{"formula": "Zr2CuP", "sg": "Amm2", "case": "Ag substituting for Cu, 1 in 7", "xc": "SCAN+rVV10", "remark": "doubtful: it includes the strain energy of another functional's geometry", "substitutional energy [eV]": 1.05}
{"formula": "BiScSrBaO6", "sg": "R3", "xc": "LDA", "computed bandgap [eV]": 2.02}
{"formula": "CuCd2P2O8", "sg": "P-1", "xc": "PBEsol", "largest local spin magnetic moment μ_spin [Bohr magnetons]": 0.626}
{"formula": "Al2CuAg3", "sg": "P3m1", "case": "Si-for-Al substitution (site 2 of 2), 1 in 8", "xc": "OFR2", "N(E) within ~0.4 eV of EF [states/eV per atom]": 0.319}
{"formula": "V2Ca2O7", "sg": "C2/m", "xc": "r2SCAN", "remark": "doubtful", "directionally averaged hole effective mass (harmonic mean) [mₑ]": 3.784}
{"formula": "NiSrSi3", "sg": "I4mm", "xc": "MACE-MPA-0 (machine-learned potential)", "ΔEf [eV/atom]": -0.46}
{"formula": "MoAl2Sr3O9", "sg": "P-3m1", "case": "N-for-O substitution (next to 1 Al and 1 Mo), 11.1% N", "xc": "r2SCAN+rVV10", "M_tot per cell [Bohr magnetons]": 0.960, "largest local spin magnetic moment μ_spin [Bohr magnetons]": 0.149}
{"formula": "SnRhIrHf", "sg": "I-4m2", "xc": "MACE-MPA-0 (machine-learned potential)", "ΔEf [eV/atom]": -0.74}